Simulation summary

DFT-r2SCAN predicts that Ba3Mg2Cu2Bi4 intermetallic in P-3m1 has a volume of 32.2 Å^3/atom.

DFT-HSE06 predicts that CaSiSeO6 in P312 has a volume of 11.0 Å^3/atom.